DFT results

* Ti₃Mn (Immm), under 4.5 GPa: r2SCAN wavenumber of the lowest-lying optical phonon at the Brillouin zone centre (negative if imaginary) 95.62 cm^-1